Relaxed structures from a DFT study of AlH2(hfac) adsorbed on Al/Cu-terminated θ-CuAl2(101)

They can include metastable forms and reference structures, such as a clean host or a free molecule. Learned potentials proposed many of the starting structures, and made any amorphous part.

A slab (Al65C5Cu32F6H3O2), relaxed in rev-vdW-DF2 with the first 40 atoms held:
113
Lattice="14.366 0 0 -5.9777 13.0633 0 0 0 25" pbc="T T F"
Al 4.841 0.175 6
Al 9.481 1.808 6
Al -0.245 3.441 6
Al 4.395 5.074 6
Al 9.035 6.707 6
Al -0.691 8.339 6
Al 3.949 9.972 6
Al 8.589 11.605 6
Cu 0.677 1.055 6.348
Cu 5.317 2.688 6.348
Cu 9.958 4.321 6.348
Cu 0.232 5.954 6.348
Cu 4.872 7.587 6.348
Cu 9.512 9.22 6.348
Cu -0.214 10.852 6.348
Cu 4.426 12.485 6.348
Al 12.49 0.901 6.696
Al 2.764 2.534 6.696
Al 7.404 4.167 6.696
Al -2.322 5.8 6.696
Al 2.318 7.433 6.696
Al 6.958 9.066 6.696
Al -2.768 10.699 6.696
Al 1.872 12.332 6.696
Al 7.045 1.556 7.896
Al 11.685 3.189 7.896
Al 1.959 4.822 7.896
Al 6.599 6.455 7.896
Al -3.127 8.088 7.896
Al 1.513 9.721 7.896
Al 6.153 11.353 7.896
Al -3.573 12.986 7.896
Cu 4.492 1.402 8.244
Cu 9.132 3.035 8.244
Cu -0.594 4.668 8.244
Cu 4.046 6.301 8.244
Cu 8.686 7.934 8.244
Cu -1.04 9.567 8.244
Cu 3.6 11.2 8.244
Cu 8.24 12.833 8.244
Al 10.026 0.644 8.594
Al 0.29 2.273 8.589
Al 4.926 3.907 8.572
Al 9.599 5.557 8.612
Al -0.141 7.183 8.562
Al 4.516 8.8 8.62
Al 9.151 10.444 8.591
Al -0.576 12.091 8.576
Al 7.371 4.107 9.684
Al 2.295 7.385 9.747
Al 6.96 9.033 9.743
Al -2.772 10.671 9.733
Al 12.456 0.863 9.76
Al 2.739 2.481 9.756
Al -2.326 5.747 9.807
Al 1.858 12.282 9.763
Cu 3.63 0.096 10.144
Cu 8.268 1.734 10.146
Cu 3.181 4.988 10.138
Cu 2.748 9.893 10.147
Cu 7.361 11.553 10.118
Cu -1.49 3.361 10.152
Cu 7.876 6.637 10.248
Cu -1.896 8.297 10.186
Al 5.724 1.48 10.494
Al 0.639 4.757 10.503
Al 5.246 6.449 10.515
Al 9.955 8.014 10.527
Al 0.194 9.723 10.521
Al 4.814 11.349 10.483
Al -4.907 12.988 10.496
Al 10.249 3.283 10.552
Al -0.068 7.139 11.508
Al 9.945 0.597 11.646
Al 4.819 3.773 11.621
Al 9.011 10.408 11.573
Al 0.2 2.215 11.675
Al 4.453 8.77 11.712
Al -0.683 11.997 11.699
Cu 6.878 5.146 11.886
Cu 7.421 0.33 12.035
Cu 12.03 1.964 12.025
Cu 2.317 3.607 12.032
Cu 1.95 8.523 12.04
Cu 6.5 10.192 11.984
Cu -3.207 11.783 11.991
Al 9.418 5.645 12.055
Cu -2.521 6.847 12.061
Al 7.395 2.816 12.323
Al 2.381 6.124 12.338
Al 7.041 7.835 12.331
Al 2.763 1.226 12.352
Al 11.888 4.395 12.378
Al 1.877 11.019 12.353
Al 6.497 12.655 12.356
Al -3.014 9.418 12.475
H -1.914 7.352 13.459
O 9.212 6.546 13.786
C 8.054 7.341 14.159
O -3.667 8.827 14.242
Al 10.93 6.972 14.35
F 6.871 5.306 14.65
C 8.372 8.627 14.812
C 9.537 9.298 14.834
F -4.008 11.531 15
C 7.196 6.532 15.132
H 7.539 9.086 15.348
F 6.031 7.186 15.39
C -4.626 10.53 15.68
H 11.291 6.407 15.774
F 8.57 11.017 16.149
F 7.815 6.32 16.322
F -3.835 10.246 16.748

A slab (Al65C5Cu32F6H3O2), relaxed in rev-vdW-DF2 with the first 40 atoms held:
113
Lattice="14.366 0 0 -5.9777 13.0633 0 0 0 25" pbc="T T F"
Al 4.841 0.175 6
Al 9.481 1.808 6
Al -0.245 3.441 6
Al 4.395 5.074 6
Al 9.035 6.707 6
Al -0.691 8.339 6
Al 3.949 9.972 6
Al 8.589 11.605 6
Cu 0.677 1.055 6.348
Cu 5.317 2.688 6.348
Cu 9.958 4.321 6.348
Cu 0.232 5.954 6.348
Cu 4.872 7.587 6.348
Cu 9.512 9.22 6.348
Cu -0.214 10.852 6.348
Cu 4.426 12.485 6.348
Al 12.49 0.901 6.696
Al 2.764 2.534 6.696
Al 7.404 4.167 6.696
Al -2.322 5.8 6.696
Al 2.318 7.433 6.696
Al 6.958 9.066 6.696
Al -2.768 10.699 6.696
Al 1.872 12.332 6.696
Al 7.045 1.556 7.896
Al 11.685 3.189 7.896
Al 1.959 4.822 7.896
Al 6.599 6.455 7.896
Al -3.127 8.088 7.896
Al 1.513 9.721 7.896
Al 6.153 11.353 7.896
Al -3.573 12.986 7.896
Cu 4.492 1.402 8.244
Cu 9.132 3.035 8.244
Cu -0.594 4.668 8.244
Cu 4.046 6.301 8.244
Cu 8.686 7.934 8.244
Cu -1.04 9.567 8.244
Cu 3.6 11.2 8.244
Cu 8.24 12.833 8.244
Al 10.043 0.658 8.583
Al 0.301 2.271 8.596
Al 4.976 3.896 8.575
Al 9.611 5.549 8.588
Al -0.17 7.185 8.595
Al 4.496 8.812 8.589
Al 9.131 10.431 8.608
Al -0.586 12.076 8.588
Al 2.746 2.494 9.74
Al -2.803 10.676 9.693
Al 1.852 12.307 9.712
Al 12.476 0.844 9.775
Al 7.395 4.12 9.758
Al -2.35 5.768 9.807
Al 2.238 7.42 9.759
Al 6.932 9.013 9.754
Cu 3.645 0.12 10.13
Cu 8.276 1.732 10.148
Cu -1.446 3.366 10.138
Cu 3.203 4.972 10.064
Cu 7.832 6.626 10.127
Cu 2.754 9.87 10.192
Cu 7.39 11.521 10.156
Cu -1.863 8.275 10.266
Al 5.71 1.557 10.519
Al 10.387 3.121 10.498
Al 5.328 6.431 10.459
Al 9.924 8.082 10.52
Al 0.234 9.651 10.545
Al 4.843 11.328 10.505
Al -4.916 13.009 10.501
Al 0.645 4.862 10.557
Al 9.506 5.433 11.578
Al -0.623 12.019 11.631
Al 9.956 0.575 11.681
Al 0.253 2.274 11.662
Al 4.894 3.876 11.69
Al 4.508 8.736 11.677
Al 9.141 10.393 11.671
Al -0.153 7.054 11.781
Cu 7.406 0.391 12.028
Cu 12.086 1.959 12.042
Cu 2.386 3.668 11.996
Cu 7 5.261 12.03
Cu 6.579 10.137 12.038
Cu -3.218 11.868 11.967
Cu -2.825 6.863 12.088
Al 2.966 6.244 12.159
Cu 2 8.577 12.229
Al 2.787 1.285 12.331
Al 12.07 4.448 12.341
Al -2.355 9.67 12.313
Al 2.149 11.169 12.26
Al 7.441 2.881 12.359
Al 7.105 7.768 12.351
Al 6.531 12.638 12.363
H -3.331 7.483 13.483
O -0.107 7.296 13.665
C 0.994 8.196 14.027
O -1.795 9.318 14.104
Al -1.814 7.455 14.359
F 2.251 6.218 14.638
C 0.549 9.451 14.65
C -0.697 9.958 14.688
F -1.756 12.094 14.84
C 1.845 7.461 15.06
H 1.319 9.998 15.198
F 2.96 8.161 15.373
C -1.07 11.142 15.535
H -1.994 6.947 15.836
F 0.019 11.739 16.067
F 1.17 7.234 16.219
F -1.882 10.763 16.557

A slab (Al65C5Cu32F6H3O2), relaxed in rev-vdW-DF2 with the first 40 atoms held:
113
Lattice="14.366 0 0 -5.9777 13.0633 0 0 0 25" pbc="T T F"
Al 4.841 0.175 6
Al 9.481 1.808 6
Al -0.245 3.441 6
Al 4.395 5.074 6
Al 9.035 6.707 6
Al -0.691 8.339 6
Al 3.949 9.972 6
Al 8.589 11.605 6
Cu 0.677 1.055 6.348
Cu 5.317 2.688 6.348
Cu 9.958 4.321 6.348
Cu 0.232 5.954 6.348
Cu 4.872 7.587 6.348
Cu 9.512 9.22 6.348
Cu -0.214 10.852 6.348
Cu 4.426 12.485 6.348
Al 12.49 0.901 6.696
Al 2.764 2.534 6.696
Al 7.404 4.167 6.696
Al -2.322 5.8 6.696
Al 2.318 7.433 6.696
Al 6.958 9.066 6.696
Al -2.768 10.699 6.696
Al 1.872 12.332 6.696
Al 7.045 1.556 7.896
Al 11.685 3.189 7.896
Al 1.959 4.822 7.896
Al 6.599 6.455 7.896
Al -3.127 8.088 7.896
Al 1.513 9.721 7.896
Al 6.153 11.353 7.896
Al -3.573 12.986 7.896
Cu 4.492 1.402 8.244
Cu 9.132 3.035 8.244
Cu -0.594 4.668 8.244
Cu 4.046 6.301 8.244
Cu 8.686 7.934 8.244
Cu -1.04 9.567 8.244
Cu 3.6 11.2 8.244
Cu 8.24 12.833 8.244
Al 10.041 0.653 8.578
Al 0.291 2.276 8.573
Al 4.923 3.914 8.585
Al 9.569 5.549 8.593
Al -0.138 7.165 8.602
Al 4.494 8.826 8.589
Al 9.162 10.45 8.575
Al -0.59 12.078 8.588
Al 2.735 2.461 9.72
Al 7.381 4.096 9.734
Al 6.947 9.043 9.71
Al 1.861 12.308 9.701
Al 12.469 0.865 9.752
Al -2.357 5.746 9.757
Al 2.304 7.42 9.769
Al -2.788 10.64 9.769
Cu 3.631 0.082 10.139
Cu 8.281 1.721 10.15
Cu -1.462 3.364 10.149
Cu -1.921 8.252 10.135
Cu 7.392 11.551 10.113
Cu 3.182 5.025 10.191
Cu 7.798 6.652 10.187
Cu 2.751 9.886 10.203
Al 5.733 1.487 10.491
Al 10.348 3.16 10.512
Al 0.617 4.779 10.508
Al 9.905 8.06 10.509
Al 0.162 9.677 10.488
Al 4.819 11.319 10.526
Al -4.894 12.951 10.499
Al 5.202 6.523 10.556
Al 4.892 3.814 11.571
Al -0.261 7.071 11.63
Al 9.082 10.385 11.645
Al 9.961 0.575 11.663
Al 0.207 2.186 11.654
Al 9.501 5.482 11.668
Al -0.673 12.021 11.66
Cu 2.32 3.538 11.938
Al 4.414 8.833 11.855
Cu 6.599 10.161 11.921
Cu 7.422 0.37 12.033
Cu 12.054 1.986 12.036
Cu 6.982 5.207 11.958
Cu -2.769 6.875 12.035
Cu -3.188 11.764 12.037
Cu 1.767 8.502 12.094
Al 1.867 11.091 12.235
Al 2.736 1.179 12.347
Al 2.339 6.074 12.318
Al 6.533 12.666 12.322
Al 7.395 2.85 12.353
Al 12.026 4.487 12.352
Al 6.846 7.741 12.404
Al -2.785 9.368 12.357
H 1.82 9.583 13.378
O 4.416 8.544 13.794
O 3.008 6.233 14.105
C 5.603 7.812 14.211
Al 2.72 8.081 14.326
C 4.174 5.776 14.722
F 3.345 3.545 14.822
C 5.32 6.48 14.768
F 6.524 9.923 14.89
H 6.143 6.026 15.324
C 6.317 8.644 15.275
C 3.966 4.527 15.533
F 7.531 8.095 15.56
H 2.259 8.4 15.796
F 5.132 4.021 15.992
F 5.622 8.705 16.445
F 3.17 4.778 16.605
